Simulation summary

| Crystal | Symmetry | System | Functional | Remark | Substitution energy E_sub [eV] |
|---|---|---|---|---|---|
| hexagonal LaCuSi | P6₃/mmc, #194 | Ga replacing Si (Ga_Si), 1 of 8 replaced | PBEsol | - | 0.69 |
| GaAl6P7 | Cm | Hg substituting for Al (site 3 of 6), 1 in 18 | AM05 | doubtful: it includes the strain energy of another functional's geometry | 2.24 |
| monoclinic Hf₂Ti₄C₃N₃ | C2, #5 | B replacing N (B_N) (site 2 of 3), 1 of 9 replaced | PET-MAD-S 1.6 (machine-learned potential) | - | 2.92 |
| alpha-Ta2C | P-3m1 | V substituting for Ta, 1 in 18 | PBEsol | - | 0.49 |
| cubic CsRbNiF₆ | F4̄3m, #216 | Ba replacing Rb (Ba_Rb), 1 of 4 replaced | PBE | doubtful: it includes the strain energy of another functional's geometry | -3.73 |
| orthorhombic ordered MgGa₁.₅Al₀.₅O₄ | Imm2, #44 | Si replacing Ga (Si_Ga) (6-fold site), 1 of 6 replaced | TPSS | doubtful: it includes the strain energy of another functional's geometry | 0.03 |
| NbWS4 | P-6m2 | Cl substituting for S (next to 3 W), 1 in 16 | PBE+D3(BJ) | - | 0.83 |
| stannite Cu₂MnSnS₄ | - | Ni replacing Cu (Ni_Cu), 1 of 8 replaced | PBEsol | - | 0.19 |
| hexagonal ordered Ge₁.₅Si₁.₅N₄ | P6̄, #174 | Al replacing Si (Al_Si), 1 of 6 replaced | SevenNet-l3i5+D3(BJ) (machine-learned potential) | - | 1.28 |
| tetragonal WSi2 | I4/mmm | Ta substituting for W, under -0.5% of biaxial strain in the (001) plane, 1 in 9 | PBEsol | - | -0.16 |
| monoclinic Ba₃P₄ | Cc, #9 | Y replacing Ba (Y_Ba) (site 2 of 2), 1 of 12 replaced | r2SCAN | - | 0.62 |
| moncheite (PtTe₂) | - | As replacing Te (As_Te), 1 of 18 replaced | LDA | doubtful: it includes the strain energy of another functional's geometry | 0.20 |